Simulation summary

Formula	Space group	Method	Remark	Result
ZnCdMgTeSe2	Pm, monoclinic	GGA-PBEsol	-	hole mass (harmonic mean over directions) 0.271 m_e; shear modulus (Hill average) 16.60 GPa; Young's modulus (Hill average) 44.72 GPa; highest zone-centre vibration of the computed cell 302.1 cm⁻¹; energy of mixing from MgCdZnTe3 and MgCdZnSe3 in the R3m structure 11.08 meV/atom; Poisson's ratio (Hill average) 0.347
CdCuAgSiSe4	I-4, tetragonal	SCAN+rVV10	-	hole mass (harmonic mean over directions) 0.263 m_e
PtHfSSe3	Pm, monoclinic	r²SCAN+D3(BJ)	-	hole mass (harmonic mean over directions) 0.554 m_e
Sc3SbS3	Cm, monoclinic	HSE06	doubtful	hole mass (harmonic mean over directions) 1.015 m_e
Al2La2SeS3	Pm, monoclinic	vdW-DF-C09	doubtful	hole mass (harmonic mean over directions) 0.951 m_e
MgZnSn2Se3Te	Cm	AM05	-	hole mass (harmonic mean over directions) 0.227 m_e
Al4TiSnO10	Amm2	LDA	doubtful	hole mass (harmonic mean over directions) 1.338 m_e
ZnCdTi4O10	Amm2	GGA-PBEsol	-	hole mass (harmonic mean over directions) 1.856 m_e; shear modulus (Hill average) 18.80 GPa; Young's modulus (Hill average) 52.84 GPa; highest zone-centre vibration of the computed cell 960.3 cm⁻¹; energy of mixing from ZnTi2O5 and CdTi2O5 in the Cmcm structure 7.695 meV/atom; Poisson's ratio (Hill average) 0.406
Mg4ZnCdSe6	P1	optPBE-vdW	-	hole mass (harmonic mean over directions) 0.431 m_e; energy of mixing from Mg2CdSe3 and Mg2ZnSe3 in the Cc structure 2.497 meV/atom
AlGa3P3Sb	R3m, rhombohedral	HISS	-	hole mass (harmonic mean over directions) 0.226 m_e; highest zone-centre vibration of the computed cell 420.4 cm⁻¹
Al5P3O3	Pmm2, orthorhombic	SOGGA	-	hole mass (harmonic mean over directions) 0.399 m_e
Zn2Sc3InO8	R-3m	r²SCAN+D3(BJ)-ATM	doubtful	hole mass (harmonic mean over directions) 1.623 m_e
LuTeH	P-6m2	LDA	-	hole mass (harmonic mean over directions) 0.128 m_e; shear modulus (Hill average) 68.57 GPa; Young's modulus (Hill average) 162.9 GPa; elastic constant C11 165.0 GPa; elastic constant C12 43.06 GPa; elastic constant C13 48.32 GPa
Ca3SbBr2Cl	P4/mmm	WC	-	hole mass (harmonic mean over directions) 0.322 m_e
Ca2Si3O8	C2/m	GGA-PBEsol	doubtful	hole mass (harmonic mean over directions) 2.319 m_e
AlInB2P4	Pmm2, orthorhombic	r²SCAN	doubtful	hole mass (harmonic mean over directions) 0.396 m_e